Computed values

GGA-PBEsol gives a neutral Ag-on-P antisite defect (3-fold site) in calcium silver zinc phosphide Ca3Ag2Zn2P4 in P-3m1 (vs. pure elements, 33 atoms/cell) an E_f of 3.06 eV.
HSE predicts that the (100) surface of EuCrO4 in I41/amd (10.9 Å film) has a highest spin magnetic moment among all atomic sites of 6.054 Bohr magnetons.